Q: What does DFT-PBE give for NiCO₃ [R-3c, rhombohedral] (remark: not the ground state)?
A: The net magnetic moment μ is 0.40 μB per atom.